| Crystal | Symmetry | Case | Functional | Remark | Result | lab value |
|---|---|---|---|---|---|---|
| germanium(IV) sulfide | I-42d, no. 122 | - | HSE06 | - | calculated energy band gap 4.09 eV | GeS2 (amorphous): optical gap = 3.15 eV |
| Ti3WCo2O | Fd-3m, no. 227 | (311) surface plane | r2SCAN | - | surface formation energy 2.70 J m⁻² | - |
| Sc3ZrP4 | Cmmm | (010) surface | RPBE | on the ScP side of (010), O next to Sc, H to P | RPBE energy of H2O fragments coadsorbed on neighboring sites 0.15 eV | - |
| titania | Pbca, no. 61 | - | r2SCAN | - | shear modulus μ 112 GPa; E-modulus 287 GPa | TiO2 (phase not stated): Young's modulus = 283 GPa (298 K, isotropic average from single-crystal elastic constants); TiO2 (rutile, P42/mnm): shear modulus = 112.44 GPa (single crystal, 298 K, Hill average from single-crystal constants, ultrasonic pulse) |
| LiSc6RuI12 | R-3 | - | r2SCAN+rVV10 | - | average volume per atom 32.4 Å3/atom | - |
| IrPd11Au4Sn12Sb4 | Cm, no. 8 | - | r2SCAN | - | enthalpy of formation -0.38 eV/atom | - |
| Nd2MoTe4O14 | P-1 | - | HSE06 | 4f levels left out | calculated smallest direct gap 4.68 eV; calculated SOC-corrected band gap 4.40 eV | - |
| Bi2CoIrSe2 | P21 | - | r2SCAN+rVV10 | the magnetic order is undecided | largest local moment 0.29 μB; volume magnetization μ0M 0.01 T; magnitude of the spin polarisation of the Fermi-level density of states 38 %; energy gain of the FM state over the most stable alternative spin configuration 1 meV per magnetic atom | - |
| Pb2Sc8N7 | P63/mmc, no. 194 | - | r2SCAN+rVV10 | - | enthalpy of formation -1.83 eV/atom | - |
| CaIrO3 | C2/m | - | r2SCAN | - | enthalpy of formation -1.79 eV/atom | - |
| calcium ferrite-type CaAl2O4 | Pnma, no. 62 | - | DD-r2SCANH | - | lowest direct band-to-band transition energy minus band gap in DD-r2SCANH 0.00 eV | - |
| Mg4NiTe4 | P-43m | - | r2SCAN+rVV10 | - | enthalpy of formation -0.83 eV/atom | - |
| Cs6Pb5InBr18 | P1 | - | a fit to the RPA's screening (on r2SCAN's bands) | - | range-separation parameter 1.11 Å⁻¹ | - |
| SrZn2F6 | P-31m | - | r2SCAN | - | enthalpy of formation -3.13 eV/atom | - |
| Nb3Ni4P4S4 | R3m | - | r2SCAN | - | bulk modulus B 51 GPa | - |
| HgBeTe2 | I-42d, no. 122 | interstitial H | r2SCAN+rVV10, against HSE06's band edges | - | donor level below the CBM 0.99 eV; acceptor level above the VBM 0.91 eV; deepest defect transition level, from the nearer of the VBM and CBM 0.91 eV | - |
| Sr2AuO3 | C2/m, no. 12 | - | r2SCAN+rVV10 | - | crystallographic density Dx 7.30 g/cm3; cohesive energy of the solid 4.86 eV/atom | - |
| Y23CuAl8O48 | P1, no. 1 | - | HSE06 | - | calculated SOC-corrected band gap 2.31 eV | - |
| β-vanadia | P21/m, no. 11 | - | r2SCAN+rVV10 | - | enthalpy of formation -2.49 eV/atom | V2O5 (Pmmn): formation enthalpy = -1558 kJ/mol (298 K) |
| Ti6Ni17Ge4Si3 | I4mm, no. 107 | - | r2SCAN | - | crystallographic density Dx 7.68 g/cm3; decomposition energy ΔEd (compound minus competing phases) 15 meV per atom; cohesive energy of the solid 5.14 eV/atom; total DOS at the Fermi energy 0.55 per eV per atom | - |
| ordered Mg0.2Zn0.8O | I-4, no. 82 | - | r2SCAN+rVV10 | - | average volume per atom 11.7 Å3/atom | - |
| CsZr6GaSi9Te2 | Pmm2, no. 25 | - | r2SCAN+rVV10 | - | crystallographic density Dx 5.56 g/cm3; cohesive energy of the solid 5.42 eV/atom; total DOS at the Fermi energy 0.179 per eV per atom | - |
| Y4Ir3 | I4/mmm, no. 139 | (001) surface plane | r2SCAN | - | surface formation energy 0.82 J m⁻² | - |
| Ra3ZnTe4 | Pnma, no. 62 | (012) surface plane | r2SCAN+rVV10 | - | surface formation energy 0.47 J m⁻² | - |